DFT results

PBEsol gives the (110) facet of SrV3O8 (space group #12) (film thickness 14.0 Å) a magnetic moment per atom of 0.08 μB per atom.
HSE06+D3(BJ) predicts that In3Se4 (space group #166) has a calculated band-gap energy of 0.00 eV. Measurements on In3Se4 (phase not stated) find an optical gap of 0.55 eV (approximate, self-doped n-type).
PBEsol gives Sn on the As site (Sn_As) in Sr5Si2As (space group #69) (1 of 4 replaced) an electronic DOS in a window of about ±0.4 eV centered on the Fermi energy of 0.395 states/eV per atom.
rVV10 predicts that HfSTe (space group P21/m) has an electronic DOS in a window of about ±0.4 eV centered on the Fermi energy of 0.149 states/eV per atom.